DFT results

ωB97M-V/SMD//B3LYP-D4 gives the first saddle point on the reaction path for Si–N bond breaking by water with NH3 assistance in the water-solvated SiN_x model cluster Si(NH2)2(OH)-NHSiH3 (3 further explicit waters, etchant at 1 mol/L, associative path; at this point: Si-O forms and H transfer) a Wiberg bond index of the Si–N bond to the leaving group of 0.73, an IAO partial charge of the central Si of 1.74 e, a leaving N atom charge (IAO) of -1.18 e and a Wiberg bond order of the Si–O bond being formed of 0.33.

r2SCAN gives an H atom (neighbours In at 1.79 Å (which has 4 O), In at 2.02 Å (5 O); nearest O at 2.39 and 2.69 Å) at an O vacancy holding two H (charge 0; as two H on metals; the missing O was bonded to 4 In; nearest metals In at 1.9 Å, In at 2.4 Å, In at 2.6 Å, In at 3.5 Å and In at 3.6 Å) in amorphous In-Ga-Zn oxide (In:Ga:Zn = 2:1:1) (remark: such values missed their lab check, which had only other elements; a learned potential made the glass; includes a lasting rearrangement of the glass) a ²H quadrupole coupling constant C_Q of 0.046 MHz and a η (EFG) of 0.63.